Computed values

crystal, symmetry, functional, result, measured
Mo2O6W, P321, r2SCAN+U, crystal density 7.34 g cm⁻³; E_hull (compound itself excluded from the hull) 21 meV atom⁻¹, -
Cs4Ga2SnTe8Zn, Cc, r2SCAN meta-GGA, crystal density 4.72 g cm⁻³; E_hull (compound itself excluded from the hull) 2 meV atom⁻¹; cohesive energy Ec 2.81 eV per atom, -
ordered SbBr2.5Cl0.5, P1, r2SCAN+rVV10, crystal density 3.93 g cm⁻³; E_hull (compound itself excluded from the hull) 46 meV atom⁻¹; cohesive energy Ec 2.46 eV per atom, -
AlZn, P6_3/mmc, r2SCAN meta-GGA, crystal density 5.06 g cm⁻³; E_hull (compound itself excluded from the hull) 23 meV atom⁻¹; cohesive energy Ec 2.51 eV per atom; electronic DOS g(EF) 0.30 per eV per atom, -
LiO3Sc2, C2/m, r2SCAN meta-GGA, crystal density 3.89 g cm⁻³; E_hull (compound itself excluded from the hull) 56 meV atom⁻¹; cohesive energy Ec 6.21 eV per atom; electronic DOS g(EF) 0.33 per eV per atom, -
HgLi5NbRh4Sc4Sn5, I-4, r2SCAN meta-GGA, crystal density 7.42 g cm⁻³; E_hull (compound itself excluded from the hull) -10 meV atom⁻¹; cohesive energy Ec 4.16 eV per atom, -
α-stannous selenide, Pnma, r2SCAN meta-GGA, crystal density 5.80 g cm⁻³; E_hull (compound itself excluded from the hull) -88 meV atom⁻¹; cohesive energy Ec 3.35 eV per atom, "density 6.18 g/cm³ (theoretical (fully dense) density), cohesive energy 619 kJ/mol (heats of formation)"
N3Sc2Ti2, C2/m, r2SCAN meta-GGA, crystal density 4.50 g cm⁻³; E_hull (compound itself excluded from the hull) 41 meV atom⁻¹; cohesive energy Ec 6.37 eV per atom; electronic DOS g(EF) 0.38 per eV per atom, -
tetragonal TlS, I4/mcm, r2SCAN+rVV10, crystal density 7.61 g cm⁻³; E_hull (compound itself excluded from the hull) -1 meV atom⁻¹; cohesive energy Ec 3.04 eV per atom, density 7.61 g/cm³ (tetragonal)
diantimony tritelluride, Pnma, r2SCAN+rVV10, crystal density 6.18 g cm⁻³; cohesive energy Ec 2.72 eV per atom, "Sb2Te3 (R-3m): cohesive energy 2.53 eV per atom (heats of formation); Sb2Te3 (tetradymite, R-3m): density 6.44 g/cm³"
B16Dy3Ni4Zr, I-4m2, r2SCAN meta-GGA, crystal density 6.97 g cm⁻³; E_hull (compound itself excluded from the hull) 33 meV atom⁻¹; electronic DOS g(EF) 0.32 per eV per atom, -
Co2Pt, Cmcm, r2SCAN meta-GGA, crystal density 13.94 g cm⁻³; E_hull (compound itself excluded from the hull) 40 meV atom⁻¹; cohesive energy Ec 5.13 eV per atom; electronic DOS g(EF) 0.53 per eV per atom, -